First-principles data

Crystal & Symmetry & Functional & Formation enthalpy [eV/atom] \\
\hline
HgZnS2 & P3m1 & GGA-PBE & -0.48 \\